Simulation summary

r2SCAN+rVV10 run on Sr,Nb-codoped polar orthorhombic ZrO2 (Pca2₁) with 3.12% Sr and 6.25% Nb on the cation sites, stress-free, one quasi-random Zr29Nb2SrO64 cell finished: effective number of nearest neighbors of Nb = 6.5, d_mean(Nb), bond length = 2.048 Å, effective number of nearest neighbors of Zr = 6.7, d_mean(Zr), bond length = 2.145 Å, effective number of nearest neighbors of Sr = 6.9, d_mean(Sr), bond length = 2.388 Å